Computed values

At the HSE06 level, the (001) surface of Ti2CrCN2 in Immm (13.3 Å film) (remark: doubtful: it includes the strain energy of another functional's geometry) shows a surface energy σ of 2.91 J/m2.

According to SG4, the (110) surface plane of Ir1 Mg1 Ru1 Sn1 in F-43m, #216 (8.9 Å thick film) (remark: doubtful: it includes the strain energy of another functional's geometry) has a surface energy σ of 1.99 J/m2.

According to vdW-DF2, the (010) surface plane of Al1 Pt1 Y1 in Pnma, #62 (6.6 Å thick film) (remark: doubtful: it includes the strain energy of another functional's geometry) has a surface energy σ of 1.20 J/m2.

At the HSE06 level, the (110) surface plane of ordered TaNiGe0.5Si0.5 in Pmc2_1, #26 (9.8 Å thick film) (remark: doubtful: it includes the strain energy of another functional's geometry) shows a surface energy σ of 2.80 J/m2.

According to LDA, the (101) surface plane of Ag1 F1 Pb1 Se1 in P4/nmm, #129 (11.2 Å thick film) (remark: doubtful: it includes the strain energy of another functional's geometry) has a surface energy σ of 0.57 J/m2.

According to PET-OMat-S (machine-learned potential), the (010) surface plane of Co2 Cu1 Ru3 in Amm2, #38 (3.9 Å thick film) has a surface energy σ of 2.55 J/m2.

At the PBEsol level, the (10-11) surface plane of Ge2 La1 Mn6 Sn4 in P6/mmm, #191 (4.1 Å thick film) shows a surface energy σ of 1.47 J/m2.

At the PBEsol+U level, the (110) surface plane of Ca2 O7 V2 in C2/m, #12 (5.6 Å thick film) (remark: doubtful: it includes the strain energy of another functional's geometry) shows a surface energy σ of 0.69 J/m2.

At the MS-PBEl level, the (110) surface of Ti4Mo3 in C2/m (8.0 Å film) (remark: doubtful: it includes the strain energy of another functional's geometry) shows a surface energy σ of 2.33 J/m2.

At the PBEsol level, the (101) surface plane of Au1 Bi2 Y1 in P4/nmm, #129 (8.3 Å thick film) shows a surface energy σ of 0.70 J/m2.

According to SG4, the (100) surface plane of C6 Mo1 Ta4 V1 in C2/m, #12 (9.3 Å thick film) (remark: doubtful: it includes the strain energy of another functional's geometry) has a surface energy σ of 3.66 J/m2.

At the LDA level, the (110) surface plane of ordered Zr0.8Ti0.2Zn in P4/mmm, #123 (9.2 Å thick film) (remark: doubtful: it includes the strain energy of another functional's geometry) shows a surface energy σ of 2.04 J/m2.

At the r2SCAN+rVV10 level, the (110) surface of half-Heusler TiNiGe in F-43m (5.9 Å film) shows a surface energy σ of 2.64 J/m2.

At the r2SCAN level, the (110) surface plane of Al2 Ni1 Ti1 in P4/mmm, #123 (8.0 Å thick film) (remark: doubtful: it includes the strain energy of another functional's geometry) shows a surface energy σ of 1.87 J/m2.

At the MS-PBEl level, the (110) surface of WMo2Cr in P4/mmm (4.3 Å film) (remark: doubtful: it includes the strain energy of another functional's geometry) shows a surface energy σ of 3.02 J/m2.

According to PBEsol, the (010) surface plane of ordered In0.5Ga0.5S in P2_1/m, #11 (9.2 Å thick film) has a surface energy σ of 0.31 J/m2.

At the r2SCAN level, the (10-10) surface plane of Ag6 La1 Sr2 in P6/mmm, #191 (14.2 Å thick film) shows a surface energy σ of 0.79 J/m2.

According to HSE06, the (10-10) surface plane of Cd2 Mg1 Se3 in P-3m1, #164 (10.3 Å thick film) has a surface energy σ of 0.67 J/m2.

At the r2SCAN+D3(BJ)-ATM level, the (11-20) surface plane of Ca1 Hf1 O3 in R-3, #148 (11.0 Å thick film) shows a surface energy σ of 1.52 J/m2.

According to PET-MAD-S 1.6 (machine-learned potential), the (11-20) surface plane of B4 Y1 Zr1 in P6/mmm, #191 (9.6 Å thick film) has a surface energy σ of 2.71 J/m2.

According to HISS, the (100) surface of CdZnO2 in Pna21 (5.9 Å film) (remark: doubtful: it includes the strain energy of another functional's geometry) has a surface energy σ of 0.84 J/m2.

At the PBEsol+SOC level, the (001) surface of FeCo4Ni8 in C2/m (10.1 Å film) shows a surface energy σ of 3.09 J/m2.

At the HSE06 level, the (10-11) surface plane of Hf2 Sc1 Zr4 in R-3m, #166 (8.2 Å thick film) (remark: doubtful: it includes the strain energy of another functional's geometry) shows a surface energy σ of 1.84 J/m2.

At the PBEsol level, the (10-10) surface of D019 Ti3In in P63/mmc (10.1 Å film) shows a surface energy σ of 1.85 J/m2.

According to SevenNet-0 (machine-learned potential), the (001) surface plane of K2 O4 U1 in I4/mmm, #139 (6.6 Å thick film) has a surface energy σ of 0.22 J/m2.

According to HSE06, the (100) surface plane of O2 Pb1 in C2/m, #12 (7.8 Å thick film) (remark: doubtful: it includes the strain energy of another functional's geometry) has a surface energy σ of 0.66 J/m2.

According to PBEsol, the (101) surface plane of Fe5 Pd1 Pt4 in P4/mmm, #123 (10.6 Å thick film) has a surface energy σ of 2.42 J/m2.

According to SCAN, the (110) surface plane of Ca1 Sn1 Sr1 in F-43m, #216 (8.2 Å thick film) (remark: doubtful: it includes the strain energy of another functional's geometry) has a surface energy σ of 0.64 J/m2.

According to PBEsol, the (100) surface plane of Nb1 Ni1 Ta1 in Fddd, #70 (6.3 Å thick film) has a surface energy σ of 2.70 J/m2.

According to r2SCAN, the (100) surface plane of Au2 Ba1 Sb1 Sn1 in I-4m2, #119 (9.4 Å thick film) has a surface energy σ of 0.60 J/m2.

According to PBEsol, the (11-20) surface plane of Ag1 Au2 Sr1 Zn2 in P-3m1, #164 (8.9 Å thick film) has a surface energy σ of 0.96 J/m2.

According to MACE-MPA-0 (machine-learned potential), the (11-20) surface plane of Ir1 K1 S2 in R-3m, #166 (9.3 Å thick film) has a surface energy σ of 0.73 J/m2.